Within r2SCAN+U+rVV10, V$_2$Te$_2$O$_7$F$_2$ (#2) is found to have a site moments (V) of 0.72 μB.
Within r2SCAN+rVV10, the (100) surface plane of Hg$_2$Cd$_2$ZnTe$_5$ (#119) (Hg$_2$Cd$_2$ZnTe$_5$-terminated, with Hg$_2$Cd$_2$ZnTe$_5$ beneath) is found to have a surface energy of 0.33 J/m2.
Within r2SCAN, the (101) surface plane of Mg$_3$Pd$_4$Ga (#139) (Mg-terminated, with Pd and Mg beneath) is found to have a work function of 3.63 eV.
Si replacing Ga in AgCd$_2$GaS$_4$ (#121) was studied in HSE06, where its transition level above valence band (+1/0) equals 2.07 eV and its transition level below conduction band (+1/0) equals 0.03 eV.
Within r2SCAN with HSE06 band edges, a missing Te atom in Cu$_2$CdSiTe$_2$S$_2$ (#42) (growth conditions giving the lowest defect formation energy) (remark: further charges may be stable) is found to have a formation energy with Fermi level in mid gap of 1.35 eV.
Within r2SCAN+U, the (001) surface of NiSeO4 (Cmcm) (ending in half a plane of Ni over O) is found to have an empty surface states below conduction bottom of 0.44 eV and a tensile surface stress averaged over directions of 0.0 N/m.
Within r2SCAN with HSE06 band edges, Mg on Sm's site in Li3SmSb2 (P-3m1) (remark: 4f levels left out) is found to have a transition level above valence band (0/-1) of 0.00 eV and a transition level below conduction band (0/-1) of 0.07 eV.
The (10$\bar{1}$0) surface plane of LaSiBO$_5$ (#144) (terminated by O (out of LaSiO), with O, LaSi and O beneath, from the bulk band edges) was studied in r2SCAN, where its electron affinity equals 2.32 eV.
Cl replacing S in KPt$_2$S$_3$ (#166) was studied in r2SCAN with HSE06 band edges, where its transition level above valence band (+1/0) equals 1.15 eV, its transition level below conduction band (+1/0) equals 0.96 eV, its transition level above valence band (0/-1) equals 1.79 eV and its transition level below conduction band (0/-1) equals 0.32 eV.
Within r2SCAN with HSE06 band edges, a missing O atom in Sr$_2$RhSbO$_6$ (#14) (Wyckoff site 4e at 0.25, 0.72, 0.46, growth conditions giving the lowest defect formation energy) (remark: further charges may be stable) is found to have a formation energy with Fermi level in mid gap of 2.01 eV.
The (111) surface plane of MgInCr$_4$Se$_8$ (#216) (Cr-terminated, with Mg beneath) was studied in r2SCAN, where its work function equals 3.69 eV.
Within HSE06, F replacing O in C$_{14}$H$_{14}$BrNO$_5$ (#4) (Wyckoff position 2a (0.46, 0.91, 0.18)) is found to have a transition level above valence band (+1/0) of 0.35 eV, a transition level below conduction band (+1/0) of 2.57 eV, a transition level above valence band (0/-1) of 2.73 eV and a transition level below conduction band (0/-1) of 0.20 eV.
Within r2SCAN+rVV10, the (001) surface of Cu2HgSiTe2Se2 (C2) (ending in half a plane of Hg over Te, from the bulk band edges) is found to have an ionization energy of 4.65 eV.
Within r2SCAN with HSE06 band edges, a missing K atom in wadeite (K$_2$ZrSi$_3$O$_9$) (remark: further charges may be stable) is found to have a transition level above valence band (0/-1) of 1.52 eV and a transition level below conduction band (0/-1) of 5.16 eV.
Within r2SCAN with HSE06 band edges, a missing S atom in HgBeS$_2$ (#33) (Wyckoff position 4a (0.11, 0.16, 0.6)) (remark: further charges may be stable) is found to have a transition level above valence band (+2/0) of 1.07 eV, a transition level below conduction band (+2/0) of 1.51 eV, a transition level above valence band (0/-2) of 2.46 eV and a transition level below conduction band (0/-2) of 0.12 eV.
The (010) surface plane of WMo$_2$Al (#40) (WMo-terminated, with 2 Mo beneath) was studied in r2SCAN, where its work function equals 3.94 eV.
Within r2SCAN+U, the (010) surface plane of wolframite-type manganese tungstate (terminated by 2 O, with Mn beneath) is found to have a tensile surface stress averaged over directions of 1.2 N/m.
Within HSE06, a missing Cu atom in AgCuInGaTe$_4$ (#82) is found to have a transition level above valence band (0/-1) of 0.03 eV and a transition level below conduction band (0/-1) of 1.08 eV.
The (111) surface plane of half-Heusler YPdSb (#216) (terminated by a half-occupied layer of Y, with Sb beneath, from the bulk band edges) was studied in r2SCAN, where its ionization energy equals 2.07 eV.
Within r2SCAN+rVV10, Tl$_2$UO$_2$F$_4$ (#12) is found to have an energy above hull of 0.0 meV/atom, a cohesive energy of 5.04 eV/atom, a density of 8.05 g/cm³ and a formation energy with spin-orbit coupling of -2.795 eV/atom.
Mn replacing Zn in sodium zinc phosphate (NaZnPO$_4$) (#14) was studied in r2SCAN with HSE06 band edges, where its unpaired electrons (charge +2) equals 3, its unpaired electrons (charge +1) equals 4 and its unpaired electrons (charge 0) equals 5.
H at an interstitial site in gamma-silicon nitride (growth conditions giving the lowest defect formation energy) was studied in r2SCAN with HSE06 band edges, where its formation energy with Fermi level in mid gap equals 2.58 eV.
Within r2SCAN, the (21-31) surface of Zn2GeO4 (R-3) (ending in Zn over Zn and O, from the bulk band edges) is found to have an ionization energy of 7.41 eV.
Within r2SCAN, the (10-10) surface of Zr3CoNiPdAl3 (P-6) (ending in NiAl over Zr) is found to have a work function of 4.26 eV.